Computed values

## rhombohedral EuBO3 (R3m, #160)
r²SCAN+rVV10 results
highest magnetic moment on any atom: 6.04 Bohr magnetons

## monoclinic AuHgSCl (P21/m, #11)
HSE06 results
computed min. direct gap: 3.83 eV

## orthorhombic Ag2Yb (Imma, #74)
r2SCAN results
ΔHf: -0.30 eV atom⁻¹

## triclinic MnRbCl4 (P-1, #2)
r²SCAN+U+rVV10 results
density ρ: 2.88 g/cc
formation energy with respect to competing phases: 46 meV/atom

## orthorhombic PdNiSi (Pnma, #62)
r2SCAN results
shear elastic modulus: 65.1 GPa
Young modulus: 177 GPa

## EuAuGe (P-6m2)
r2SCAN results
magnetic moment per atom: 0.00 μB per atom

## cubic PbCaLi2 (Fm-3m, #225)
HSE06 results
computed electronic band gap: 0.00 eV

## Ni3Ge2Si (P63/mmc)
r2SCAN results
density ρ: 7.25 g/cc
formation energy with respect to competing phases: 79 meV/atom
cohesive energy Ec: 4.67 eV atom⁻¹
Fermi-level density of states: 0.43 per eV per atom

## tetragonal K3CrO8 (I-42m, #121)
r2SCAN results
remark: the magnetic order is undecided
magnetic moment per atom: 0.08 μB per atom

## CsAuO2 (Cmcm)
HSE06+D3 results
mean atomic volume: 22.9 A^3/atom

## rhombohedral ZrCu3Cs2F12 (R-3m, #166)
r2SCAN results
highest magnetic moment on any atom: 0.76 Bohr magnetons
saturation magnetisation μ_0M_s: 0.04 T
energy gain of the FM state over the most stable alternative spin configuration: -35 meV per magnetic atom

## Mg4Ni2GeO8 (I4/mmm)
r²SCAN+U results
mean atomic volume: 9.8 A^3/atom

## monoclinic Fe2CoS6 (P21, #4)
r²SCAN+rVV10 results
magnetic moment per atom: 0.11 μB per atom

## NdBiOSe2 (P4/nmm)
optB86b-vdW results
mean atomic volume: 24.5 A^3/atom

## orthorhombic Zn3Sm (Pnma, #62)
PBE results
remark: 4f moments left out
magnetic moment per atom: 0.00 μB per atom

## orthorhombic TcCrLiO4 (Imm2, #44)
r2SCAN results
ΔHf: -2.10 eV atom⁻¹

## trigonal ZrMgI4 (P3m1, #156)
r2SCAN results
mean atomic volume: 34.1 A^3/atom

## trigonal Bi2Au3CaCs (P-3m1, #164)
r²SCAN+rVV10 results
computed min. direct gap: 0.73 eV

## tetragonal Al2NaPS6 (I4/mcm, #140)
r2SCAN results
shear elastic modulus: 11 GPa
Young modulus: 29 GPa

## tetragonal AlTlTe2 (I4/mcm, #140)
HSEsol results
computed min. direct gap: 0.86 eV
density ρ: 6.72 g/cc
formation energy with respect to competing phases: -99 meV/atom

## orthorhombic BeK2P2 (Cmc21, #36), P vacancy
r²SCAN+rVV10, against HSE06's band edges results
donor ionisation energy (EC − ED): 1.63 eV
acceptor transition level relative to the valence band maximum: 1.55 eV
depth of the defect's deepest level from the nearer band edge: 0.54 eV

## Sc3SiC (P4/mbm)
PBE results
density ρ: 3.35 g/cc
cohesive energy Ec: 5.65 eV atom⁻¹
Fermi-level density of states: 0.52 per eV per atom

## Sc3TlN (Pm-3m)
PBE results
ΔHf: -1.06 eV atom⁻¹

## monoclinic WCu2Cl6 (P21/c, #14)
r2SCAN results
current spin polarization along the optimal direction: 0.0 %
largest altermagnetic band splitting: 0.00 eV
avg. altermagnetic splitting ΔE_avg: 0.000 eV
energy by which the lowest altermagnetic ordering is favored over its best non-AM competitor: -12.9 meV per magnetic atom

## Ba4MnTaO8 (Cmmm)
r²SCAN+U results
magnetic moment per atom: 0.00 μB per atom

## triclinic CuLiBr4 (P-1, #2)
r²SCAN+rVV10 results
ΔHf: -0.69 eV atom⁻¹

## orthorhombic Au3CsS2 (Cmcm, #63)
HSE06 results
computed min. direct gap: 3.17 eV

## tapiolite-(Mn) (Ta2MnO6)
PBE results
magnetic moment per atom: 0.00 μB per atom

## tetragonal CoKO2 (I-42d, #122)
a study of an altermagnet's splitting in HSE06 (with r²SCAN's k-mesh correction) results
remark: from a coarse k-mesh
HSE06 mean altermagnetic band splitting: 0.013 eV

## monoclinic CrMnO4 (P21/c, #14)
PBE+U results
ΔHf: -1.87 eV atom⁻¹

## triclinic Hf3Lu4O12 (P-1, #2)
r²SCANh results
computed min. direct gap: 5.97 eV
computed band gap with SOC: 5.93 eV
density ρ: 9.91 g/cc
formation energy with respect to competing phases: -20 meV/atom

## orthorhombic BiSCl (Pnma, #62)
r2SCAN results
density ρ: 5.63 g/cc
formation energy with respect to competing phases: -35 meV/atom
cohesive energy Ec: 2.94 eV atom⁻¹
experimental value: density 6.04 g/cm³ (298 K, X-ray)